{"compound": "K₂MgCrF₆", "space_group": "I4/mmm, #139", "method": "GGA-PBE", "magnetic moment [μB per atom]": 0.40}
{"compound": "L12 PtAu₃", "space_group": "Pm3̄m, #221", "method": "LDA", "density of states within about 0.2 eV of the Fermi level [states/eV per atom]": 0.472}
{"compound": "1T-hafnium(IV) sulfide", "space_group": "P3̄m1, #164", "system": "2D form, 1-layer-thick film", "method": "MACE-MPA-0+D3(BJ) (machine-learned potential)", "cleavage energy [J/m²]": 0.38}
{"compound": "Ni₂GeSi", "system": "(100)-oriented film, ca. 9 Å thick", "method": "GGA-PBEsol", "density of states within about 0.2 eV of the Fermi level [states/eV per atom]": 0.373}